Simulation summary

According to DFT (r2SCAN), orthorhombic Mg2ZnTe3 (Cmc21, No. 36) has a formation energy of -0.9 eV per atom.
According to PBEsol+DMFT at 600 K with a fixed double counting, paramagnetic, Heusler Ru2MnGa (double counting: fixed, kelvin: 600) has a paramagnet's gap by DMFT of 0.0 eV, a lasting local moment by DMFT of 2.90 μB and an instantaneous local moment by DMFT of 3.18 μB.
According to r2SCAN+rVV10, the (001) surface of Tc2OBr2Cl4 (C2/m) (remark: perhaps lowered by a distortion) has a surface energy of 0.1 J/m².
At the derived from diffusion Monte Carlo on cohesion (with LDA's fixed nodes) and from the RPA on formation and cohesion (on r2SCAN's orbitals) level, B8 BaO shows a shortfall of the RPA's cohesive energy of 0.19 eV per atom.
At the DFT (r2SCAN) level, rhombohedral SrSc3As3 (R3m, No. 160) shows a density of 4.37 g/cm³, an energy above competing phases of 131 meV/atom, a cohesive energy of 4.50 eV/atom and a states at Fermi level of 0.69 per eV per atom.
According to r2SCAN+rVV10, monoclinic GeIr2O7 (P21/c, No. 14) has a formation energy of -1.1 eV per atom.
At the PBEsol+DMFT at 600 K with a fixed double counting, paramagnetic level, orthorhombic Sc2ZrFe3Ge3 (Pnma, No. 62) (double counting: fixed, bands: pbesol, kelvin: 600) shows a paramagnet's gap by DMFT of 0.0 eV, a mass enhancement by DMFT of 1.37, an electronic heat capacity coefficient γ by DMFT, per formula unit of 19.0 mJ/(mol K²), a paramagnet's largest lasting local moment along one axis by DMFT of 0.38 μB and a largest instantaneous local moment along one axis by DMFT of 1.79 μB.
At the DFT (r2SCAN) level, inverse Heusler Mn2NiSb shows a density of 8.15 g/cm³, a cohesive energy of 3.48 eV/atom and a states at Fermi level of 0.344 per eV per atom.
According to hybrid DFT (HSE06), orthorhombic Cs2HgSn (Cmcm, No. 63) has a theoretical least direct gap of 0.74 eV and a theoretical band gap with spin-orbit coupling of 0.72 eV.
At the DFT (r2SCAN) level, the rhombohedral Mn2Co3 (0001) surface (R-3m, No. 166) shows a surface energy of 2.0 J/m².
According to r2SCAN+rVV10, Mg2O(CN2) (P-4m2) has a volume of 13 Å³ per atom.
According to r2SCAN+U, monoclinic Fe21Ga7O40 (C2, No. 5) has a formation energy of -1.8 eV per atom.